- RhCo4Ga5 (space group P4/mmm), +1% uniaxial strain along [001], other dimensions held: SevenNet-l3i5 (machine-learned potential) strain energy per atom 0.830 meV/atom, uniaxial stress (tension positive) 2.116 GPa
- LaFCl2 (space group P63/mmc), +1.6% biaxial strain in the (0001) plane, other dimensions held: rev-vdW-DF2 strain energy per atom 5.882 meV/atom, average of the two in-plane principal stresses (tension taken as positive) 2.386 GPa
- Cd4MgHgBe2Te8 (space group Imm2), +1.2% shear strain between [001] and [010]: PET-OMat-S (machine-learned potential) strain energy per atom 0.331 meV/atom, shear stress component 0.272 GPa
- Cd3STe2 (space group Imm2, #44), (001)-plane biaxial strain: -3%: SevenNet-l3i5 (machine-learned potential) strain energy per atom 6.850 meV/atom, average of the two in-plane principal stresses (tension taken as positive) -1.137 GPa
- Ti2Rh4Ni2B (space group I4/mmm, #139), ε_[110] = +1%, uniaxial: MACE-MPA-0 (machine-learned potential) strain energy per atom 1.013 meV/atom, uniaxial stress (tension positive) 2.506 GPa
- NiIn5 (space group I4/mcm), +0.75% biaxial strain in the (001) plane: PET-OMat-S (machine-learned potential) strain energy per atom 0.482 meV/atom, average of the two in-plane principal stresses (tension taken as positive) 0.422 GPa
- Ca2Cu3PdGe2P2 (space group C2, #5), (001) biaxial strain, ε∥ = +2.4%, ε⊥ = 0: SevenNet-0 (machine-learned potential) strain energy per atom 9.589 meV/atom, average of the two in-plane principal stresses (tension taken as positive) 3.582 GPa
- GaAl3AsSb3 (space group P3m1), +2% biaxial strain in the (10-10) plane, other dimensions held: r²SCAN strain energy per atom 9.458 meV/atom, average of the two in-plane principal stresses (tension taken as positive) 2.613 GPa
- NaCl-type NpS, (001)-plane biaxial strain: +0.8%: SevenNet-0 (machine-learned potential) strain energy per atom 1.702 meV/atom, average of the two in-plane principal stresses (tension taken as positive) 1.593 GPa
- rock-salt TaC (space group Fm-3m), -3.6% biaxial strain in the (111) plane: PET-OMat-S (machine-learned potential) strain energy per atom 54.22 meV/atom, average of the two in-plane principal stresses (tension taken as positive) -23.51 GPa
- Zr3NiO (space group Cmcm, #63), (010)-plane biaxial strain: +2.25%: PBEsol strain energy per atom 13.77 meV/atom, average of the two in-plane principal stresses (tension taken as positive) 6.162 GPa
- La3Cu3Bi4 (space group I-43d, #220), uniaxially strained by +2% along [110], zero transverse strain: PBEsol strain energy per atom 3.875 meV/atom, uniaxial stress (tension positive) 2.499 GPa
- CoPt2 (space group I4/mmm, #139), (001) biaxial strain, ε∥ = +2%, ε⊥ = 0: MEAM (force field) strain energy per atom 18.52 meV/atom, average of the two in-plane principal stresses (tension taken as positive) 9.983 GPa
- antifluorite K2SnCl6, (001) biaxial strain, ε∥ = +2%, ε⊥ = 0: PBEsol strain energy per atom 0.913 meV/atom, average of the two in-plane principal stresses (tension taken as positive) 0.588 GPa
- Zn2Si2PSb2As (space group C2, #5), (001)-plane biaxial strain: +1.5%: PBEsol strain energy per atom 3.890 meV/atom, average of the two in-plane principal stresses (tension taken as positive) 1.786 GPa
- Cs2LiYI6 (space group Fm-3m, #225), ε_[110] = +2%, uniaxial: MACE-MPA-0 (machine-learned potential) strain energy per atom 0.696 meV/atom, uniaxial stress (tension positive) 0.237 GPa